Simulation summary

Compound, Space group, Method, Result
HgMo3Te3, "P63/m, no. 176", r2SCAN meta-GGA, largest atomic moment 0.04 μB; magnetisation 0.02 T; size of the spin polarisation at Fermi level 13 %
GeSi2O6, "Fdd2, no. 43", GGA-PBE, formation energy -2.38 eV/atom